First-principles data

| Formula | Space group | System | Theory | Remark | Result | lab value |
|---|---|---|---|---|---|---|
| Hf4NbGa3 | I4/mmm | - | MACE-MPA-0 (machine-learned potential) | - | C44 70.89 GPa; isotropic Poisson ratio (VRH) 0.381; polycrystalline longitudinal sound velocity 4.090 km/s; transverse acoustic velocity vT in polycrystalline form 1.792 km/s; Debye temperature ΘD from the average sound velocity 227.0 K | - |
| Bi2Sc3VZr3 | P-62m, hexagonal | - | r2SCAN meta-GGA | - | ΔEf -0.3 eV atom⁻¹ | - |
| Ca2NiCu3Ga4 | P-4m2 | - | rVV10 | doubtful | DOS near EF (about ±0.2 eV) 0.454 states/eV per atom | - |
| 15R-zinc monosulfide | - | uniaxially strained by -0.75% along [0001] | r2SCAN meta-GGA | - | electron effective mass m* 0.20 m₀ | unstrained ZnS (phase not stated): electron mass = 0.28 m_e (300 K) |
| silver tetrathioarsenate | Pmn21, orthorhombic | - | HSE06 hybrid DFT | - | calculated electronic band gap 1.7 eV | - |
| LaY5IrSe2 | Amm2 | - | GGA-PBEsol | - | cell volume per atom 24 Å³/atom | - |
| C6H8N10O10 | P-1, triclinic | +0.5% biaxial strain parallel to (001) | rVV10 | doubtful: the cell may not be fully relaxed | calculated electronic band gap 2.2 eV | - |
| disodium hexachlorostannate | Fm-3m, cubic | - | r2SCAN meta-GGA | - | cell volume per atom 26 Å³/atom | - |
| S2Sb2Se | - | 2D sheet, biaxial in-plane strain ε = +3% | LAK | - | orientationally averaged effective hole mass (harmonic average) 1.137 m₀; strain energy 8.363 meV atom⁻¹; mean in-plane 2D stress (positive = tensile) 0.882 N/m | - |
| vanadium(II) sulfide | F-43m, cubic | - | PBEsol+DMFT | - | largest long-lived d-shell local moment in the paramagnetic state 2.433 μ_B; largest equal-time local magnetic moment of any d shell 2.778 μ_B | - |
| Mg2LaAu2Ga2 | R-3m | - | GGA-PBEsol | - | DOS near EF (about ±0.2 eV) 0.689 states/eV per atom | - |
| Nb2Co3Cu | R-3m | - | GGA-PBEsol | - | lowest zone-centre optic mode frequency (negative when imaginary) -93.09 1/cm | - |
| disodium hexafluoroiridate | P-31m, trigonal | +1% (0001) biaxial strain, out-of-plane dimension fixed | GGA-PBEsol | - | net magnetic moment μ 0.1 Bohr magnetons per atom | - |
| AuRhTaZn | I-4m2, tetragonal | - | PBEsol+DMFT | - | largest long-lived d-shell local moment in the paramagnetic state 0.097 μ_B; largest equal-time local magnetic moment of any d shell 1.190 μ_B; quasiparticle mass enhancement factor m*/mb 1.041 | - |
| MoRh8 | I4/mmm, tetragonal | - | WC | doubtful: it includes the strain energy of another functional's geometry | ΔEf -0.1 eV atom⁻¹ | - |
| Co3Y4Zn | Pmm2, orthorhombic | +1% biaxial strain parallel to (010) | WC | - | DOS near EF (about ±0.2 eV) 1.028 states/eV per atom; degree of spin polarisation around EF -23.78 %; largest local magnetic moment (spin contribution) 0.705 μ_B | - |
| Ag3Pt | Pm-3m, cubic | at 4 gigapascals | HSE06 hybrid DFT | doubtful: the k-mesh, or the interpolation on it, may be too coarse | DOS near EF (about ±0.2 eV) 0.258 states/eV per atom; mean Fermi speed 11.20 10⁵ m/s | - |
| Ba2BiSb3S8 | Cm | - | rSCAN | - | orientationally averaged effective hole mass (harmonic average) 1.009 m₀ | - |
| Bi3InSTe5 | Cm, monoclinic | - | r2SCAN meta-GGA | doubtful: it includes the strain energy of another functional's geometry | ΔEf -0.3 eV atom⁻¹ | - |
| Au8In2Sb | C2/m, monoclinic | - | r2SCAN meta-GGA | - | b-axis length 13.06 Å; c 5.549 Å; ρ_calc 14.51 g cm⁻³; mean NN distance 2.814 Å; lattice angle β of the conventional cell 131.4 deg | - |
| HfPd3Si4 | Pm | - | r2SCAN meta-GGA | - | DOS near EF (about ±0.2 eV) 0.310 states/eV per atom | - |
| Fe3Ti | Pm-3m, cubic | - | MACE-MPA-0 (machine-learned potential) | without LO-TO splitting | highest optical phonon frequency at Γ 278 1/cm | - |
| Ag4F2Se | I4/mmm, tetragonal | - | M06-SX | - | calculated electronic band gap 2.1 eV | - |
| CuAu2Sn4 | R-3m | - | r2SCAN meta-GGA | - | ΔEf 0.0 eV atom⁻¹ | - |